Simulation summary

* ZrNI (P2₁/c): r2SCAN+rVV10 density 5.27 g/cm³, energy above competing phases -131 meV/atom, cohesive energy 5.74 eV/atom; vs measured: ZrNI (FeOCl type, Pmmn): density 5.31 g/cm³ (X-ray density, X-ray powder diffraction)
* CsCoTi2O6 (Immm): hybrid DFT (HSE06) calculated band gap 3.43 eV
* LiSO3F (C2/m): r2SCAN, of the electrons alone, at long wavelengths birefringence 0.039, refractive index 1.456
* NaHg (Cmmm): r2SCAN, for the best-conducting or the mean polarisation energy of the lowest plasmon for the best-conducting or the mean polarisation 2.18 eV
* ErBiO₃ (R3c): DFT (r2SCAN) (remark: without LO-TO splitting) highest zone-center phonon 631 cm⁻¹
* Li5Si3B5O16 (P-4): DFT (r2SCAN) density 2.80 g/cm³, energy above competing phases 28 meV/atom, cohesive energy 6.08 eV/atom
* La₃Th (I4/mcm): r2SCAN+rVV10 volume 34.2 Å³ per atom
* Ba4Ge (Pm-3m): DFT (r2SCAN) largest atomic moment 0.24 μB, magnetisation 0.07 T, size of the spin polarisation at Fermi level 13 %
* CsHgBrCl₂ (P3₂21): r2SCAN+rVV10 volume 32.6 Å³ per atom
* wolframite InTaO₄, temperature: 300, bands: hse06, carriers: holes, doping: 19: AMSET (r2SCAN's bands fitted to HSE06's, with spin-orbit coupling) Seebeck coefficient with 10¹⁹ holes per cm³ at 300 K by AMSET 439 μV/K, peak power factor with holes at 300 K by AMSET 18.6 μW/(cm K²), peak figure of merit with holes at 300 K for an assumed lattice 0.38
* Heusler Pd2HfSn (Fm-3m): DFT (r2SCAN) formation energy -0.71 eV per atom
* K₂SrO₂ (Ibam): hybrid DFT (HSE06) magnetic moment 0.00 μB per atom